{"formula": "ZnAg3", "sg": "#65", "xc": "GGA-PBE", "cell parameter a [Å]": 5.765, "b lattice parameter [Å]": 8.092, "c lattice constant [Å]": 2.936}
{"formula": "MgO", "sg": "F-43m", "xc": "r²SCAN", "cell parameter a [Å]": 4.558}
{"formula": "TiSnS4", "sg": "#12", "xc": "PBE+D3(BJ)", "cell parameter a [Å]": 12.66, "b lattice parameter [Å]": 3.523, "c lattice constant [Å]": 6.242, "ρ_calc [g/cc]": 3.999, "average nearest-neighbor distance ⟨dNN⟩ [Å]": 2.468, "lattice angle β of the conventional cell [degrees]": 118.4}
{"formula": "In3GaPSb3", "sg": "#25", "xc": "GGA-PBEsol", "cell parameter a [Å]": 4.416, "b lattice parameter [Å]": 4.425, "c lattice constant [Å]": 12.54}